Calculated properties

When Rh(C$_2$H$_5$)F on Al/Rh-terminated RhAl(110) is calculated with rev-vdW-DF2, the length of the Rh–H bond in the adsorbed state is 2.01 Å and the length of the Rh–F bond in the adsorbed state is 2.32 Å.